Simulation summary

- amorphous InGaZnO4 (cooled at 270 K/ps), O atom (bonded to 2 In and 1 Ga at 1.92 to 2.12 Å), defect-free, quenched sample 8: r2SCAN with semicore states (remark: such values missed their lab check; a learned potential made the glass) ¹⁷O quadrupole coupling C_Q (eQV_zz/h) 5.47 MHz